DFT results

1. Ca4BiI5 [C2/m]: G₀W₀@r2SCAN hole Fermi-surface complexity factor from one-shot GW 2.5, single-shot GW effective mass of holes in the lightest direction 0.26 m_0, mh* (G0W0, heaviest direction) 6.32 m_0, assured hole complexity factor (G0W0) 2.5, assured hole density-of-states effective mass (G0W0) 1.22 m_0
2. KBrF4 (potassium tetrafluorobromate) [I4/mcm]: HSE06+D3 calculated energy band gap 5.29 eV
3. Ba3Ir2O9 [R-3c]: Meep, on r2SCAN with the gap of HSE06 wire-grid PER at 248 nm 7.8 dB, wire-grid polarizer transmittance at 248 nm 64 %
4. hexagonal boron nitride: r2SCAN+rVV10 E_f -1.41 eV/atom [experiment: formation enthalpy -254.4 kJ/mol (hexagonal, 298 K)]